First-principles data

Within LDA, the (0001) face of Ca3Mg4 in P6_3/m, No. 176 (film 10.9 angstroms in thickness) (remark: doubtful) is found to have an electronic DOS in a window of about ±0.2 eV centered on the Fermi energy of 0.940 states/eV per atom. The (111) face of Y2Ni6B in Fm-3m, No. 225 (film 8.9 angstroms in thickness) was studied in r²SCAN+rVV10, where its electronic DOS in a window of about ±0.2 eV centered on the Fermi energy equals 0.493 states/eV per atom. Within r²SCAN+D3(BJ)-ATM+SOC, the (111) surface of Ca2Rh in Fm-3m (7.9 Å film) is found to have an electronic DOS in a window of about ±0.2 eV centered on the Fermi energy of 0.815 states/eV per atom. Within PBEsol, the (0001) surface of MnPt2Al4 in R-3m (13.5 Å film) is found to have an electronic DOS in a window of about ±0.2 eV centered on the Fermi energy of 0.594 states/eV per atom, a spin polarization near EF of -74.38 % and a maximum spin magnetic moment on a single atom of 2.172 μ_B. Within r²SCAN, a slab model of the (100) surface of YCo2BGe (thickness t ≈ 7 Å (ordered-cell indices), Ni substitution at the outermost Co sites) is found to have an electronic DOS in a window of about ±0.2 eV centered on the Fermi energy of 0.594 states/eV per atom. Within PBEsol, Ni5Si in P-62m, No. 189 is found to have an electronic DOS in a window of about ±0.2 eV centered on the Fermi energy of 1.251 states/eV per atom, a Voigt–Reuss–Hill shear modulus of 78.56 GPa, a Young's modulus E in the Hill approximation of 212.5 GPa, a C11 of 360.5 GPa, a C12 of 203.2 GPa and a C13 of 155.3 GPa. Within MVS, the (110) face of TiMnRuSn in F-43m, No. 216 (film 4.3 angstroms in thickness) (remark: doubtful) is found to have an electronic DOS in a window of about ±0.2 eV centered on the Fermi energy of 0.540 states/eV per atom, a spin polarization near EF of 0.54 % and a maximum spin magnetic moment on a single atom of 3.644 μ_B. Rh8In in I4/mmm was studied in HSE06, where its electronic DOS in a window of about ±0.2 eV centered on the Fermi energy equals 0.849 states/eV per atom. Within HSE06, CrPd4 in I4/m (remark: not the ground state) is found to have an electronic DOS in a window of about ±0.2 eV centered on the Fermi energy of 0.625 states/eV per atom, a spin polarization near EF of 66.14 % and a maximum spin magnetic moment on a single atom of 3.671 μ_B. A slab model of the (100) surface of HfPd2Au6 (thickness t ≈ 12 Å (ordered-cell indices)) was studied in PBEsol, where its electronic DOS in a window of about ±0.2 eV centered on the Fermi energy equals 0.446 states/eV per atom. BaLa2Se3 in P-3m1, No. 164 was studied in PBEsol, where its electronic DOS in a window of about ±0.2 eV centered on the Fermi energy equals 0.451 states/eV per atom, its Voigt–Reuss–Hill shear modulus equals 32.13 GPa, its Young's modulus E in the Hill approximation equals 82.31 GPa, its C11 equals 102.7 GPa, its C12 equals 33.28 GPa and its C13 equals 50.01 GPa. Within PBEsol, the (010) face of Au3Ag4 in Immm, No. 71 (film 8.2 angstroms in thickness) is found to have an electronic DOS in a window of about ±0.2 eV centered on the Fermi energy of 0.307 states/eV per atom.